Calculated properties

gaseous Ir(CO)(PMe3), name: carbonyl(trimethylphosphine)iridium; G0W0@ωB97X-D3(BJ)//ωB97X-D3(BJ) (remark: not checked against measurements); vertical ionization energy from occupied level 1 (counted from the HOMO, degenerate levels as one) 6.9 eV; vertical ionization energy from occupied level 2 (counted from the HOMO, degenerate levels as one) 7.3 eV; vertical ionization energy from occupied level 3 (counted from the HOMO, degenerate levels as one) 7.7 eV; vertical ionization energy from occupied level 4 (counted from the HOMO, degenerate levels as one) 7.7 eV; vertical ionization energy from occupied level 5 (counted from the HOMO, degenerate levels as one) 8.0 eV; vertical ionization energy from occupied level 6 (counted from the HOMO, degenerate levels as one) 8.5 eV
gaseous Si(CF3)2, name: bis(trifluoromethyl)silicon; G0W0@ωB97X-D3(BJ)//ωB97X-D3(BJ); vertical ionization energy from occupied level 1 (counted from the HOMO, degenerate levels as one) 10.7 eV; vertical ionization energy from occupied level 2 (counted from the HOMO, degenerate levels as one) 12.4 eV; vertical ionization energy from occupied level 3 (counted from the HOMO, degenerate levels as one) 15.4 eV; vertical ionization energy from occupied level 4 (counted from the HOMO, degenerate levels as one) 15.8 eV; vertical ionization energy from occupied level 5 (counted from the HOMO, degenerate levels as one) 15.8 eV; vertical ionization energy from occupied level 6 (counted from the HOMO, degenerate levels as one) 16.2 eV
gaseous PF4, name: phosphorus tetrafluoride; G0W0@ωB97X-D3(BJ)//ωB97X-D3(BJ) (remark: not checked against measurements); vertical ionization energy from occupied level 1 (counted from the HOMO, degenerate levels as one) 10.8 eV; vertical ionization energy from occupied level 2 (counted from the HOMO, degenerate levels as one) 16.0 eV; vertical ionization energy from occupied level 3 (counted from the HOMO, degenerate levels as one) 16.3 eV; vertical ionization energy from occupied level 4 (counted from the HOMO, degenerate levels as one) 16.8 eV; vertical ionization energy from occupied level 5 (counted from the HOMO, degenerate levels as one) 17.3 eV; vertical ionization energy from occupied level 6 (counted from the HOMO, degenerate levels as one) 17.6 eV